First-principles data

We ran r²SCAN on NdCrS$_3$ (space group Pnma) (remark: 4f moments left out) and found that its total magnetic moment per atom is 0.00 μ_B/atom.

We ran r²SCAN+rVV10 on Li$_4$ZnP$_2$ (space group Cc) and found that its total magnetic moment per atom is 0.00 μ_B/atom.

When Sc$_3$HfTe$_4$ (space group P$\bar{3}$m1) is calculated with r²SCAN, the total magnetic moment per atom is 0.00 μ_B/atom.

When MgTi$_2$Ta$_2$N$_5$ (space group R$\bar{3}$m) is calculated with r²SCAN, the total magnetic moment per atom is 0.00 μ_B/atom.

When BiScO3 (space group Pnma) is calculated with r²SCAN, the total magnetic moment per atom is 0.00 μ_B/atom.

When Al$_2$Nb$_2$O$_7$ (space group C2/m) is calculated with HSE, the total magnetic moment per atom is 0.00 μ_B/atom.

We ran r²SCAN+rVV10 on Be3P2 (space group P-421m) and found that its total magnetic moment per atom is 0.00 μ_B/atom.

When Li2Ta3S6 (space group P63/mcm) is calculated with r²SCAN, the total magnetic moment per atom is 0.00 μ_B/atom.

When cubic germanium telluride is calculated with r²SCAN+rVV10, the total magnetic moment per atom is 0.00 μ_B/atom.

We ran r²SCAN+rVV10 on PbSn (space group Immm) and found that its total magnetic moment per atom is 0.00 μ_B/atom.

We ran r²SCAN on ScGaAs$_2$ (space group Pmc2$_1$) and found that its total magnetic moment per atom is 0.00 μ_B/atom.

We ran HSE on ordered Cd$_{0.5}$Zn$_{0.5}$Se (space group I$\bar{4}$2d) and found that its total magnetic moment per atom is 0.00 μ_B/atom.

When zirconium silicon selenide (space group P4/nmm) is calculated with r²SCAN, the total magnetic moment per atom is 0.00 μ_B/atom.

When CsYO$_2$ (space group P6$_3$/mmc) is calculated with r²SCAN0, the total magnetic moment per atom is 0.00 μ_B/atom.

We ran r²SCAN+U on W$_3$TeO$_{12}$ (space group R$\bar{3}$) and found that its total magnetic moment per atom is 0.00 μ_B/atom.

When WB$_2$S$_4$ (space group P3) is calculated with r²SCAN+rVV10, the total magnetic moment per atom is 0.00 μ_B/atom.

When Ag2CuTaSe4 (space group P-42m) is calculated with r²SCAN+rVV10, the total magnetic moment per atom is 0.00 μ_B/atom.

When Ba$_{15}$O$_{14}$ (space group Fmmm) is calculated with optB86b-vdW, the total magnetic moment per atom is 0.00 μ_B/atom.

We ran r²SCAN on Zr$_3$TeSe$_2$ (space group P$\bar{6}$m2) and found that its total magnetic moment per atom is 0.00 μ_B/atom.

We ran r²SCAN on Ti$_2$BN (space group Cmcm) and found that its total magnetic moment per atom is 0.00 μ_B/atom.

When Ti$_2$VMoC$_4$ (space group P6$_3$/mmc) is calculated with r²SCAN, the total magnetic moment per atom is 0.00 μ_B/atom.

We ran r²SCAN on Nb$_4$C$_3$O$_2$ (space group P$\bar{3}$m1) and found that its total magnetic moment per atom is 0.00 μ_B/atom.

When MgAuSb (space group F$\bar{4}$3m) is calculated with r²SCAN, the total magnetic moment per atom is 0.00 μ_B/atom.

When Ta$_3$V$_5$O$_{20}$ (space group P1) is calculated with r²SCAN+U, the total magnetic moment per atom is 0.00 μ_B/atom.

When Ti$_6$V$_4$Fe$_{19}$Si$_{11}$ (space group P$\bar{4}$) is calculated with r²SCAN (remark: the magnetic order is undecided), the total magnetic moment per atom is 0.02 μ_B/atom.

We ran r²SCAN on BaLa$_2$Si$_2$O$_8$ (space group C2/c) and found that its total magnetic moment per atom is 0.00 μ_B/atom.

We ran HSEsol on LuPtP (space group F$\bar{4}$3m) and found that its total magnetic moment per atom is 0.00 μ_B/atom.

We ran r²SCAN on LuScAl$_2$O$_6$ (space group Ibca) and found that its total magnetic moment per atom is 0.00 μ_B/atom.

We ran HSE on Cu$_6$HgTi$_2$Se$_8$ (space group P$\bar{4}$m2) and found that its total magnetic moment per atom is 0.00 μ_B/atom.

When thallium gallium telluride (space group I4/mcm) is calculated with r²SCAN+rVV10, the total magnetic moment per atom is 0.00 μ_B/atom.

When ordered CdSb$_{0.5}$As$_{0.5}$ (space group P2$_1$/c) is calculated with r²SCAN+rVV10, the total magnetic moment per atom is 0.00 μ_B/atom.

When Ni2ThSe4 (space group I41/a) is calculated with r²SCAN, the total magnetic moment per atom is 0.00 μ_B/atom.